We ran r²SCAN+rVV10 on Ga2BAsS2 [P3m1] and found that its net magnetic moment μ is 0.00 μ_B/atom.
When cubic Ti$_2$TcFe [Fm-3m, #225] is calculated with DFT (r2SCAN), the net magnetic moment μ is 0.12 μ_B/atom.
When orthorhombic cesium metagermanate [Cmcm, #63] is calculated with r²SCAN0, the net magnetic moment μ is 0.00 μ_B/atom.
We ran DFT (r2SCAN) on rhombohedral Be$_4$B$_6$O$_{12}$S [R3c, #161] and found that its net magnetic moment μ is 0.00 μ_B/atom.
When orthorhombic Mn$_3$Co [Immm, #71] is calculated with DFT (r2SCAN) (remark: the magnetic order is undecided), the net magnetic moment μ is 0.00 μ_B/atom.
When orthorhombic ZrNb$_2$ON$_4$ [Cmc2$_1$, #36] is calculated with SCAN, the net magnetic moment μ is 0.00 μ_B/atom.
We ran vdW-DF-cx on tetragonal Ti$_4$NbTe$_4$ [I4/m, #87] and found that its net magnetic moment μ is 0.00 μ_B/atom.
We ran r²SCAN+rVV10 on monoclinic In$_7$Ir$_9$S$_{24}$ [C2/m, #12] and found that its net magnetic moment μ is 0.00 μ_B/atom.